Ga4AlN3P2 (R3m), (11-20) surface, 3.4 Å film
functional: DFT-LDA
ionization potential (IP): 5.93 eV

(11-20) AlB2N3 surface (P3m1), film 5.5 angstroms in thickness
functional: GGA-PBEsol
ionization potential (IP): 5.31 eV

antifluorite Li2Se (Fm-3m), (110) surface, 8.5 Å film
functional: HSE06@PBE
ionization potential (IP): 5.84 eV

(11-20) hexagonal diamond Si surface (P6_3/mmc), 9.6 Å layer with hydrogen surface passivation
functional: WC
ionization potential (IP): 4.75 eV

ordered In0.5Ga0.5Se (R3m), nanosheet, 1 monolayer
functional: PBE+D3(BJ)
remark: doubtful
ionization potential (IP): 6.04 eV

(110) rock-salt BaSe surface, film 6.9 angstroms in thickness
functional: GGA-PBE
ionization potential (IP): 3.50 eV
measured: BaSe (cubic, Fm-3m): ionisation energy = 4.7 eV (298 K, photoelectric threshold)

KNaF2 (R-3m), (11-20) surface, 8.7 Å film
functional: GGA-PBE
ionization potential (IP): 5.80 eV

(100) SnSi2C3 surface (Imm2), film 8.1 angstroms in thickness
functional: GGA-PBE
ionization potential (IP): 4.97 eV

(110) Cs2NaScF6 surface (Fm-3m), film 9.1 angstroms in thickness
functional: rSCAN
ionization potential (IP): 8.21 eV

HfSn3S8 (P-3m1), nanosheet, 1 monolayer
functional: rev-vdW-DF2
ionization potential (IP): 7.13 eV

Ta2O5 (Cmmm), (010) surface, 13.1 Å film
functional: GGA-PBE
ionization potential (IP): 5.60 eV

AlBN2, thin (11-20)-oriented layer, approximately 9 Å thick, {110} in cubic notation, with antimony replacing the outermost nitrogen
functional: PBE+D3(BJ)
ionization potential (IP): 4.60 eV

Sb2S3 (R-3m), nanosheet, 1 monolayer
functional: HSE06@PBE
ionization potential (IP): 6.05 eV

(11-20) ordered Ba0.5Ca0.5F2 surface (R-3m), film 8.3 angstroms in thickness
functional: GGA-PBEsol
ionization potential (IP): 6.47 eV

(010) ZrGeO4 surface (Cmmm), film 6.8 angstroms in thickness
functional: r²SCAN
ionization potential (IP): 7.80 eV

(110) AlSb surface, film 13.1 angstroms in thickness
functional: HSE
ionization potential (IP): 5.26 eV
measured: ionisation energy = 5.15 eV (single crystal, (110) face, photoelectric threshold)

(100) ordered In0.4Al0.6As surface (Imm2), film 6.2 angstroms in thickness
functional: GGA-PBEsol
ionization potential (IP): 5.23 eV

HfSn2S5Se (Cm), nanosheet, 1 monolayer
functional: rev-vdW-DF2
ionization potential (IP): 6.40 eV

Si2N2O, thin (110)-oriented layer, about 14 Å thick, with antimony in place of the outermost nitrogen
functional: HSE06@PBE
ionization potential (IP): 5.34 eV

InGaAlAs3 (P3m1), (11-20) surface, 4.1 Å film
functional: HSE06@PBE
ionization potential (IP): 5.71 eV

(010) ordered Sc0.6In0.4N surface (Immm), film 6.8 angstroms in thickness
functional: GGA-PBEsol
ionization potential (IP): 4.05 eV

GaTe, nanosheet
functional: PBE+D4
ionization potential (IP): 5.27 eV

HfO2 (Pca21), (100) surface, 5.2 Å film
functional: GGA-PBEsol
ionization potential (IP): 7.44 eV

ZrV2O6H2 (P-3m1), nanosheet, 2 layers thick
functional: LAK
ionization potential (IP): 8.11 eV